PBE0-D3(BJ)//ωB97X-D3(BJ) gives the gas-phase dissociative electron attachment e⁻ + SiMe3(OCH2CF3) → SiMe2(OCH2CF3)⁻ + CH3 (remark: not checked against measurements) a thermodynamic threshold (T = 0 K) of 2.60 eV.
B2GP-PLYP-D3(BJ)//ωB97X-D3(BJ) predicts that dissociative electron attachment to gas-phase ZrF(OH)2 yielding F⁻ and Zr(OH)2 (remark: not checked against measurements; a ground state's spin is unsure) has a thermodynamic threshold (T = 0 K) of 3.62 eV.
r²SCAN-D4//ωB97X-D3(BJ) gives the gas-phase dissociative ionization e⁻ + AsMe2Ph → AsMe2 + Ph⁺ + 2 e⁻ (remark: not checked against measurements) a thermodynamic threshold (T = 0 K) of 11.19 eV.
CCSD(T)//ωB97X-D3(BJ) predicts that the gas-phase dissociative ionization e⁻ + BH3(AsH3) → BH3⁺ + AsH3 + 2 e⁻ (remark: not checked against measurements) has a thermodynamic threshold (T = 0 K) of 12.59 eV.
PBE0-D3(BJ)//ωB97X-D3(BJ) predicts that the gas-phase dissociative electron attachment e⁻ + BCl2(NHtBu) → BCl(NHtBu)⁻ + Cl (remark: not checked against measurements) has a thermodynamic threshold (T = 0 K) of 4.54 eV.
r²SCAN-D4//ωB97X-D3(BJ) gives the gas-phase dissociative ionization e⁻ + ZnHPh → ZnH + Ph⁺ + 2 e⁻ (remark: not checked against measurements) a thermodynamic threshold (T = 0 K) of 11.50 eV.
CCSD(T)//ωB97X-D3(BJ) predicts that the gas-phase dissociative electron attachment e⁻ + SiH(SH) → Si(SH) + H⁻ (remark: not checked against measurements) has a thermodynamic threshold (T = 0 K) of 2.46 eV.
B2GP-PLYP-D3(BJ)//ωB97X-D3(BJ) gives the gas-phase dissociative electron attachment e⁻ + Si2 → Si⁻ + Si (parent molecule: disilicon) (remark: not checked against measurements) a thermodynamic threshold (T = 0 K) of 1.95 eV.
r²SCAN-D4//ωB97X-D3(BJ) gives the gas-phase dissociative electron attachment e⁻ + C4F10 → n-C3F7⁻ + CF3 (parent molecule: decafluorobutane) (remark: not checked against measurements) a thermodynamic threshold (T = 0 K) of 1.78 eV.
ωB97M-V//ωB97X-D3(BJ) predicts that the dipolar dissociation (DD) channel e⁻ + Al(SiH3)Cl2 → Cl⁻ + [Al(SiH3)Cl]⁺ + e⁻ (gas phase) (remark: not checked against measurements) has a thermodynamic threshold (T = 0 K) of 8.13 eV.
B2GP-PLYP-D3(BJ)//ωB97X-D3(BJ) gives SH⁻ formation from SiH3(SH) by gas-phase DEA with loss of neutral SiH3 (remark: not checked against measurements) a thermodynamic threshold (T = 0 K) of 1.48 eV.
ωB97M-V//ωB97X-D3(BJ) predicts that the gas-phase dissociative ionization e⁻ + Te(iPr)2 → Te(iPr) + iPr⁺ + 2 e⁻ (remark: not checked against measurements; a structure keeps a stray imaginary mode) has a thermodynamic threshold (T = 0 K) of 9.26 eV.